compound, symmetry, system, method, result
Y3Ag2Al, C2/m, -, DFT-PBEsol, volume 23.1 A^3/atom
Sc6ZnSe5, C2/m, "neutral selenium vacancy (site 1 of 3), 36-atom simulation cell", vdW-DF2, DOS within ~0.4 eV of EF 0.517 states/eV per atom
Rh3Ni, I4/mmm, "neutral Ni vacancy, 32-atom cell", PBEsol+DMFT, largest local d moment surviving at long times in the paramagnet 0.340 μB; largest instantaneous d-shell magnetic moment 1.315 μB
TaCrN, P31m, -, rev-vdW-DF2, DOS within ~0.4 eV of EF 0.709 states/eV per atom
ThPdPb, F-43m, "cobalt at the palladium position, 1/8 substitution", hybrid DFT (HSE06), theoretical maximum gap around the Fermi energy 0.487 eV; theoretical energy separation between the highest filled and lowest empty states 0.000 eV
Zr2Ni4GaSb, P-3m1, -, HISS, DOS within ~0.4 eV of EF 0.356 states/eV per atom
WNi2, P6/mmm, "neutral tungsten on the nickel site, 36-atom supercell, Ni-rich conditions", r2SCAN+rVV10, defect formation energy 1.86 eV
LaRuIn4, -, "(001)-oriented slab, roughly 15 angstroms thick, using the ordered phase's crystallographic axes, outermost indium atoms replaced by tin", DFT-PBEsol, nearest-neighbor distance averaged over all atoms 2.810 Å; thickness t measured between outermost atomic centres 12.60 Å; nearest-neighbour distance from a substitution site to the rest of the slab 2.838 Å